ωB97X-D3(BJ) run on gas-phase reaction TaBr₃F₂ + HF → TaBr₂F₃ + HBr finished: length of the reacting Ta–Br bond in the first reactant = 2.42 angstrom, Mayer bond order in reactant 1 of the Ta–Br bond involved in the reaction = 1.19, Ta Hirshfeld charge (first reactant) = 0.65 e, r(H-F) for the reacting bond of reactant 2 = 0.93 angstrom, H–F Mayer bond order in the second reactant (reacting bond) = 0.97
HSE06//r2SCAN+rVV10 run on initially bare α-quartz SiO2(0001), closed by siloxane bridges, after replacing 1.4 O per nm² by S, 1.44 nm² cell finished: energy of the highest occupied electronic state in the slab's upper half, with the vacuum level at zero = -8.07 eV, lowest unoccupied state in the upper half of the slab, referenced to the vacuum level = -1.26 eV
r2SCAN+rVV10 run on polar orthorhombic (Pca21) HfO2 with La on 6.25% of the cation sites and compensating vacancies on 1.56% of the O sites, (111) film at +1% biaxial strain, one quasi-random Hf30La2O63 cell, uniform polarization reversal with the polar and spacer layers swapping roles finished: mean displacement of the anion sublattice relative to the cation sublattice = 0.490 angstrom, path-averaged Z* per anion = -1.94 e
RPBE//rev-vdW-DF2 run on the reaction AlI* → Al* + I* on Al-terminated D023-ZrAl3(110) (remark: this method puts whole depositions too far uphill) finished: ΔE of reaction with adsorbates at infinite separation = -0.36 eV
r2SCAN meta-GGA run on diffusion of the pair of substitutional S and a vacancy on Si sites along the coherent interface of C54 TiSi2(001) with O-terminated α-quartz SiO2(0001), matched at 1:1 surface cells, rotated by 0.1°, SiO2 strained by -2.9% and -3.4%, with a the shortest axis and c the longest (remark: this method missed its lab check; an idealized interface; may depend on the cell's width) finished: activation energy for migration along [110] = 2.26 eV, migration activation energy in-plane, at right angles to [110] = 2.26 eV, excess migration barrier over bulk for the easiest direction = 1.37 eV, migration barrier in the easiest direction minus the bulk's, plus the segregation energy = -1.45 eV
r2SCAN+rVV10 run on (0001) LaF₃, ligand transfer F* + Zn(C2H5)2 → C2H5* + ZnF(C2H5), which hands C2H5 to a top La atom (originally bonded to 9 F), 1.33 nm² cell (remark: not checked against measurements) finished: adsorption energy E_ads prior to reaction, with negative values for exothermic adsorption = -0.82 eV, net reaction energy including product desorption, relative to the separated reactants = 1.77 eV, energy of reaction from the isolated reactants to the adsorbed products, without desorption = 0.71 eV, product desorption energy = 1.06 eV
r2SCAN+rVV10 run on Ca/W co-doped tetragonal ZrO₂ (P42/nmc) with 3.12% Ca and 3.12% W on the cation sites, stress-free, one quasi-random Zr30CaWO64 cell finished: mass per unit volume = 6.128 g/cm^3, effective polar phonon frequency = 213 1/cm
HSE06 on r2SCAN geometries run on a-In–Ga–Zn–O with cation ratio In:Ga:Zn = 3:1:1, In atom (bonded to 6 O; 3.71 Å from the defect) at an O vacancy holding one H (charge +1; as H on metal; the missing O was bonded to 2 In and 2 Zn; nearest metals Zn at 1.7 Å, Zn at 1.8 Å, In at 2.5 Å, In at 2.7 Å and Zn at 3.6 Å) (remark: such values missed their lab check, which had only other elements; a learned potential made the glass) finished: ¹¹⁵In C_Q = 181 MHz
r2SCAN meta-GGA run on amorphous In-Ga-Zn oxide (In:Ga:Zn = 3:2:1), Zn atom (neighbours O at 1.87, 1.94, 2.05 and 2.14 Å; nearest metal Ga at 2.91 Å; 2.15 Å from the defect) at an O vacancy with one H 3.1 Å away (charge 0; as H on metal; the missing O was bonded to 2 In and 2 Ga; the metals nearest to the vacant site are Zn at 2.2 Å, In at 2.2 Å, In at 2.3 Å, In at 2.5 Å and Ga at 3.6 Å) (remark: not checked against measurements; a learned potential made the glass; it may ionize in a larger cell; the isotropic part lacks core polarization; this form is never the stable one in HSE06) finished: isotropic HFCC of ⁶⁷Zn = 16.7 MHz, ⁶⁷Zn hyperfine tensor eigenvalue closest to zero = 13.3 MHz, zinc-67 principal hyperfine parameter A of intermediate magnitude = 17.1 MHz, largest-magnitude principal value of the ⁶⁷Zn hyperfine tensor = 19.5 MHz
r2SCAN+rVV10 run on vacancy-compensated Ga-doped ZrO₂ in the antipolar Pbca structure, 6.25% Ga on cation sites, 1.56% V_O on O sites, clamped to the polar phase's (111) plane at 0% biaxial strain, in its own lowest orientation, one quasi-random Zr30Ga2O63 cell finished: average effective coordination number of Ga = 5.0, average bond length l_av of Ga = 1.982 angstrom, average effective coordination number of Zr = 6.7, average bond length l_av of Zr = 2.145 angstrom, average effective coordination number of O = 3.4, average bond length l_av of O = 2.133 angstrom
r2SCAN+rVV10 with HSE06 band edges run on AlSb (space group F-43m), interstitial Cr, in the growth that favours it most, with chemical potentials relative to the elements of -0.13 eV for Cr (remark: a lower state may be missing; the defect may not keep this charge in a larger cell; an unsure finite-size correction; not checked against measurements) finished: charge-state +3 formation energy (E_F at the VB maximum) = 1.56 eV
r2SCAN on HSE06 geometries run on cassiterite (SnO₂), iridium on the tin site, charge +2, spin 1/2, about D2h symmetry, nucleus: Sn with 6 O at 2.05 to 2.08 Å, 5.87 Å from the atom with the most spin, mean of 4 alike (remark: the isotropic part lacks core polarization) finished: isotropic ¹¹⁹Sn hyperfine coupling constant A_iso = 6.61 MHz, anisotropic ¹¹⁹Sn hyperfine coupling constant b (A∥ = a + 2b) = -0.84 MHz
PBEsol on HSE06 geometries run on beta-Ga2O3 (space group C2/m), F on O's site next to Ti on Ga's site, charge +1, spin 1/2, on the O site with 3 Ga at a mean 1.91 Å and the Ga site with 6 O at a mean 2.00 Å, about C1 symmetry, nucleus: Ga with 4 O at 1.83 to 1.86 Å, 3.34 Å from the atom with the most spin (remark: rough, as it's sensitive to the k-mesh; the isotropic part lacks core polarization) finished: Fermi contact term for ⁶⁹Ga = 9.58 MHz, b(⁶⁹Ga) (axial hf term, A∥ = a + 2b) = 1.27 MHz
r2SCAN on r2SCAN+rVV10 geometries run on hydroxylated m-HfO₂(1̄11) with terminal and bridging OH coverages of 2.3 and 2.3 nm⁻², Ta atom (in C16H40N4Ta; bonded to 4 N, and to O of the surface) of reacted Ta(NtBu)(NEt2)3 (turned into C16H40N4Ta (with H from the slab, on O)), coverage 0.57 per nm² (remark: other products may be lower) finished: initial-state Bader charge of Ta (no core hole) = 2.47 e, Bader charge on core-ionised Ta, counting the hole's positive charge = 2.24 e, increase in the adsorbate's Bader electron population with the core hole (an overestimate of the charge transfer) = 0.16
HSE06-D3(BJ)//r2SCAN+rVV10 run on CdF2(111), reaction Cd* + 2 F* + 2 Ga(NMe2)3(g) → Cd vacancy + Cd(NMe2)2(g) + 2 GaF(NMe2)2(g) at a top Cd atom (originally bonded to 7 F), 1.50 nm² cell (remark: r2SCAN+rVV10 missed its lab check on which materials etch) finished: overall energy of reaction per atom etched = 4.08 eV
DD-r2SCAN run on c-Si, defect pair of gallium on a lattice site and indium on a lattice site, net spin 0 μB at charge 0 and 1 μB at charge -1 (remark: such values missed their lab check) finished: Franck–Condon shift d_FC in charge state 0, from the geometry of charge state -1 = 0.17 eV, Huang–Rhys factor in charge state 0, starting from the geometry of charge state -1 = 10, effective phonon energy at charge 0, 0/-1 configuration coordinate = 16 meV, Franck–Condon shift d_FC in charge state -1, from the geometry of charge state 0 = 0.23 eV, Huang–Rhys factor in charge state -1, starting from the geometry of charge state 0 = 10, effective phonon energy at charge -1, 0/-1 configuration coordinate = 22 meV
r2SCAN meta-GGA run on Ga substituting for Ag at the Σ9 (221)[1-10] symmetric tilt grain boundary in fcc Ag, one Ga atom per 0.51 nm² of boundary, pulled along its normal at 0 K with the lateral lattice held, 80-site bicrystal 5.8 Å across at its narrowest with boundaries 14 Å apart, strain counted from the clean bicrystal's length (remark: not fully relaxed) finished: largest void radius at 18% strain (measured to the nearest nucleus) = 3.3 angstrom, peak sideways sliding between neighbouring atoms at ε = 18% = 2.4 angstrom
harmonic transition-state theory on r2SCAN+rVV10//rev-vdW-DF2 run on RhH(CO)₄* → Rh(CO)₄* + H* on Rh(111) already carrying 6.0 × 10¹⁴ CO/cm², 1.01 nm² cell (remark: the same calculation in rev-vdW-DF2 missed its lab check on clean surfaces' barriers; the layer rearranges into a higher form than its reference, and a lower one may exist; any barrier to entering the layer is left out; the slab's lower magnetic state isn't used) finished: log10 of the reactive uptake coefficient at 300 °C, excluding site blocking by the layer = 0.0
ωB97M-V/SMD//B3LYP-D4 with no outer waters and a literature proton hydration energy run on loss of H⁺ from the neutral complex [Cr(C₆H₅O₇)(H₂O)₃] to give [Cr(C₆H₅O₇)(OH)(H₂O)₂]⁻ in water, ligand, in any protonation state: citrate (remark: this method missed its lab check; the method's mean absolute error on like measurements is 4.1 log units) finished: dissociation constant (pKa, 25 °C) = 4.4, standard molar Gibbs energy of reaction at 25 °C = 25.3 kJ/mol
r2SCAN meta-GGA run on low-density amorphous SiO₂ with a single Ni interstitial, charge +2, Fermi level at mid-gap, mean over cells' lowest sites (remark: not checked against measurements; the glass is a bond-switching model) finished: solution energy with respect to elemental bulk Ni = 4.44 eV, dissolution energy with respect to a free Ni atom = -0.16 eV
TASK run on interstitial hydrogen near the interface between SiO₂ and Si(001), 0.6 Å into the amorphous SiO2 from interface 1, bonded to 2 Si at charge +1, bonded to 1 Si at charge -1 (remark: one site in one model; a metastable level in HSE06; its rebonding leaves an atom further out short of a bond; the same calculation in HSE06 missed its lab check) finished: 0/-1 trap level above the silicon valence band edge = 0.77 eV
PBE0-D3(BJ) on r2SCAN+rVV10 geometries run on amorphous sp²-bonded BN, reaction B-N + HBr → B-Br + H-N of one molecule with one B-N bond, at one 1.48 Å bond picked as typical, with the attacked B bonded to 3 N, and the leaving N to 3 B at angles of 105° and 108° to the bond (remark: not checked against measurements; the glass is a bond-switching model) finished: reactant complex energy with respect to the isolated molecule and the empty glass = -0.05 eV
PBE0-D3(BJ)//ωB97X-D3(BJ) run on the product complex of the gas-phase silylation Co(Me-amd)2 + SiH4 → Co(Me-amd)(SiH3) + HMe-amd, quartet; HMe-amd: N,N'-dimethylacetamidine, Me-amd: N,N'-dimethylacetamidinate (remark: not checked against measurements) finished: 298 K enthalpy referenced to the isolated reactants = -12.6 kJ/mol
r2SCAN-D4/SMD//B3LYP-D4 run on H₃PO₄-assisted water attack on B(OH)F–OSi(OH)₃ with B–O bond rupture in the aqueous phase (molecular model of borosilicate glass), 3 further explicit waters, etchant at 1 mol/L, associative path (remark: this method missed its lab check; the change with temperature is unreliable; rough, as its top isn't a saddle) finished: decadic logarithm of the Eyring–Polanyi rate per bond in s⁻¹ at 80 °C with etchant at 1 mol dm⁻³ = 5.8, decadic logarithm of the Eyring–Polanyi rate per bond in s⁻¹ at 160 °C with etchant at 1 mol dm⁻³ = 5.4
DFT (PBEsol) run on diffusion of the Al self-interstitial along the coincidence interface of RuAl(110) with Ti(0001), matched at 10:18 surface cells, rotated by 5.3°, Ti strained by -2.2% and -4.2% (remark: the same calculation in r2SCAN missed its lab check; an idealized interface; metastable, as the host can rebuild around the defect; a path might leave an antisite behind; may depend on the cell's width; the defect's lowest form includes an antisite, and might come apart) finished: excess migration barrier over bulk for the easiest direction = 2.37 eV, migration barrier in the easiest direction minus the bulk's, plus the segregation energy = -0.32 eV
HSE06 on r2SCAN geometries run on amorphous oxide of In and Ga in the atomic ratio 1:2, Ga atom (bonded to 4 O; to 5 O without the defect; 2.49 Å from the defect) at interstitial H (charge -1; as a hydroxyl; nearest metals Ga at 2.3 Å, Ga at 2.5 Å, Ga at 2.5 Å, Ga at 2.6 Å and In at 3.0 Å) (remark: such values missed their lab check; a learned potential made the glass; metals trap two of the electrons, and in HSE06 such forms are almost never as stable as charge +1; includes a lasting rearrangement of the glass) finished: C_Q(⁷¹Ga) = 21.9 MHz
ωB97M-V//ωB97X-D3(BJ) run on bimolecular gas-phase exchange TaH₂(CH₃O)₃ + AlH₃ → TaH₃(CH₃O)₂ + AlH₂(CH₃O) (remark: not checked against measurements; the saddle lies below the separated products) finished: activation enthalpy at 298 K relative to the separated reactants on the singlet surface = -109.7 kJ/mol
r2SCAN+rVV10 run on HfSiO₄ (amorphous), reaction Si-O + NH3 → Si-NH2 + H-O of one molecule with one Si-O bond, at one 1.59 Å bond picked as typical, with the attacked Si bonded to 4 O, and the leaving O to 1 Si and 1 Hf at an angle of 157° to the bond (remark: not checked against measurements; a learned potential made the glass; other bonds change too; the search is unsure in glasses with a metal) finished: reactant complex energy with respect to the isolated molecule and the empty glass = -1.77 eV
PBE0-D3(BJ)/SMD//B3LYP-D4 run on Ge–H bond-breaking reaction of GeH₂(SiH₃)–H, a cluster model for SiGe, with NH₂O⁻(aq), 3 further explicit waters, etchant at 1 mol/L, associative path (remark: this method missed its lab check; ωB97M-V's barriers for Ge and SiGe are far above those from measured etch rates) finished: largest free energy barrier at 25 °C measured from the reactants or any preceding minimum = 119.2 kJ/mol, decadic logarithm of the Eyring–Polanyi rate per bond in s⁻¹ at 25 °C with etchant at 1 mol dm⁻³ = -8.1
PBEsol with a finer k-mesh on r2SCAN+rVV10 geometries run on a shorted capacitor of wurtzite Al0.67Sc0.33N (0001) between Ti-ended TiN(111) electrodes, 8 cation planes thick, ordered alloy with zigzag chains of the rarer cation, rock-salt TiN strained to fit the film, abrupt single-domain model, with 1/3 N removed and 1/3 O added for each outermost cation at its top interface, at the bottom electrode (remark: the same calculation in r2SCAN+rVV10 missed its lab check; the electrode is strained by up to 5.6%; a band edge may be pinned at the Fermi level; includes any change in the interface's bonding) finished: switching-induced shift of the electron injection barrier (P away from minus toward the electrode) = -1.08 eV
HSE06 hybrid DFT run on orthorhombic Si₂N₂O (space group Cmc2₁), bismuth on the silicon site, charge 0, spin 1/2, about C1 symmetry, nucleus: O with 1 Si at 1.63 Å and 1 Bi at 2.10 Å, with the most spin finished: ¹⁷O A-tensor eigenvalue of smallest magnitude = -35.2 MHz, principal component of A(¹⁷O) with the second-largest magnitude = -35.7 MHz, largest-magnitude principal value of the ¹⁷O hyperfine tensor = -193 MHz, core contribution to the ¹⁷O Fermi contact term = 44.4 MHz
r2SCAN+rVV10 run on Ir(111)-(2×2) with 0.25 ML of O in fcc sites, surface Ir atom (bonded to 9 Ir, and to C of the adsorbate; 1.2 Å below the adsorbate-free surface's top heavy atom) beside intact adsorbed (1,5-cyclooctadiene)(ethylcyclopentadienyl)iridium, coverage 0.98 per nm² finished: shortest Ir–Ir bond = 2.72 angstrom, longest Ir–Ir bond length = 2.76 angstrom, d(Ir–C_ads) = 2.13 angstrom